DFT results

At the HSE06 hybrid DFT level, C2TiZr2 [C2/m] shows a calculated VBM–CBM gap of 0.00 eV.